{"formula": "Bi3Sb2Te2", "sg": "#12", "xc": "PET-MAD-S 1.6 (machine-learned potential)", "mean atomic volume [A^3/atom]": 35.7}
{"formula": "AlAsB2P2", "sg": "#119", "case": "(100) facet, d_slab = 6.9 Å", "xc": "hybrid DFT (HSE06)", "ionization energy [eV]": 5.01}
{"formula": "Cd2Ge", "sg": "#225", "xc": "PET-OMat-S (machine-learned potential)", "mean atomic volume [A^3/atom]": 24.1}
{"formula": "Mo2S4SeTe3V2", "sg": "#6", "xc": "rev-vdW-DF2", "mean atomic volume [A^3/atom]": 20.7}
{"formula": "CoMo6Rh", "sg": "#200", "xc": "DFT (r2SCAN)", "calculated electronic band gap [eV]": 0.00}
{"formula": "ruthenium(III) iodide", "sg": "#193", "case": "Ru-site Mn (MnRu), 1/6 substitution", "xc": "r2SCAN+rVV10", "remark": "doubtful: the cells may be in different spin or electronic states, so their differences needn't come from the stated change", "substitutional energy [eV]": -1.98}
{"formula": "K2CdSnS4", "sg": "I-42m", "xc": "DFT (PBEsol)", "m_e* [m0]": 0.31}
{"formula": "MoS4Te4W3", "sg": "#8", "case": "nanosheet, 1L", "xc": "SOGGA", "ionization energy [eV]": 5.03}
{"formula": "BaIn4Ga3", "sg": "P4/mmm", "case": "neutral In vacancy, 32-atom cell, from the pure elements", "xc": "DFT (r2SCAN)", "remark": "doubtful", "formation energy E_f [eV]": 0.58}
{"formula": "SrMg2H6", "sg": "P4/mmm", "xc": "vdW-DF", "calculated largest gap near E_F [eV]": 3.193, "calculated HOMO-LUMO gap [eV]": 3.193}
{"formula": "Cd2Mg2SeTe3", "sg": "#5", "case": "neutral Te-site vacancy (VTe) (site 1 of 3), supercell size: 32 atoms", "xc": "rVV10", "calculated largest gap near E_F [eV]": 1.351, "calculated HOMO-LUMO gap [eV]": 1.351}
{"formula": "Cr2MoN4Nb", "sg": "#156", "xc": "DFT (r2SCAN)", "softest optical mode frequency at q = 0 (negative if unstable) [cm-1]": 143.3}
{"formula": "Ag3Sb", "sg": "#59", "xc": "GAM", "DOS near E_F (about ±0.4 eV) [states/eV per atom]": 0.238}
{"formula": "AlGa3P3Sb", "sg": "#25", "case": "neutral Ga-site vacancy (VGa) (site 1 of 3), 32-atom supercell, referenced to the pure elements", "xc": "DFT (PBEsol)", "remark": "doubtful", "formation energy E_f [eV]": 2.09}
{"formula": "CoGaY", "sg": "#157", "case": "Ga-site In (InGa), 1/9 substitution", "xc": "DFT (r2SCAN)", "lattice volume change on a per-atom basis [%]": 1.539}
{"formula": "CuAu-I-type MnPt", "case": "Mn-site Ta (TaMn), 1/16 substitution", "xc": "DFT (PBEsol)", "spin polarization around the Fermi energy [%]": -5.57, "total spin moment per cell [μ_B]": 4.067, "highest spin magnetic moment among all atomic sites [μ_B]": 3.585}
{"formula": "BCa2ClN2", "sg": "#62", "case": "(001) facet, d_slab = 13.4 Å", "xc": "DFT (r2SCAN)", "CBM depth below vacuum [eV]": 2.46}
{"formula": "NOTa", "sg": "#12", "case": "Ta-site Ir (IrTa) (next to 3 N and 3 O), 1/12 substitution", "xc": "DFT-LDA", "total spin moment per cell [μ_B]": 2, "highest spin magnetic moment among all atomic sites [μ_B]": 0.813}
{"formula": "SeSnTe", "sg": "#12", "case": "(100) facet, d_slab = 11.6 Å", "xc": "DFT (PBEsol)", "remark": "doubtful: the cell's symmetry or starting geometry may have kept it from a lower structure", "⟨d_NN⟩ [Å]": 2.739, "film thickness t from the outermost nuclear positions [Å]": 9.518, "minimum interatomic distance [Å]": 2.622}
{"formula": "RuNi3Cu2", "sg": "P3m1", "case": "(11-20) surface, 5.1 Å film", "xc": "DFT (PBEsol)", "surface energy γ [J m⁻²]": 2.51}
{"formula": "AgPt8", "sg": "#162", "case": "(10-10) facet, d_slab = 8.3 Å", "xc": "DFT (r2SCAN)", "⟨d_NN⟩ [Å]": 2.683, "film thickness t from the outermost nuclear positions [Å]": 6.851, "minimum interatomic distance [Å]": 2.655}
{"formula": "Al3CoRu2", "sg": "#123", "xc": "SevenNet-l3i5 (machine-learned potential)", "softest optical mode frequency at q = 0 (negative if unstable) [cm-1]": 102.8}
{"formula": "AsAuTe", "sg": "#29", "case": "nanosheet, 1L", "xc": "rVV10", "ionization energy [eV]": 4.87}
{"formula": "Pd7Ru", "sg": "#225", "case": "Ru-site Mn (MnRu), 1/4 substitution", "xc": "HISS", "remark": "doubtful: the cells may be in different spin or electronic states, so their differences needn't come from the stated change", "DOS near E_F (about ±0.4 eV) [states/eV per atom]": 0.381}